First-principles data

PET-OMAD-S (machine-learned potential) run on trigonal Ga₅BN₄P₂ (space group P3m1) finished: cell volume per atom = 12.7 Å³/atom